Simulation summary

Calculations on Zn8TeSe2S5 (I-4) with r2SCAN yield an energy relative to competing phases of 25 meV per atom. Calculations on monoclinic HfTa3Ni3Al5 (#8) with r2SCAN yield an energy relative to competing phases of 71 meV per atom, a cohesive energy of 5.67 eV atom⁻¹ and a D(EF) of 0.63 per eV per atom. Calculations on Be3Ga8GeSi2B2As16 (P-4) with r2SCAN yield an energy relative to competing phases of 47 meV per atom. With r2SCAN, we obtain for Mg2Zn2InNS4 (Pca21) an energy relative to competing phases of 49 meV per atom and a cohesive energy of 3.57 eV atom⁻¹. Calculations on monoclinic BiInHf2O8 (#3) with r2SCAN yield an energy relative to competing phases of 39 meV per atom.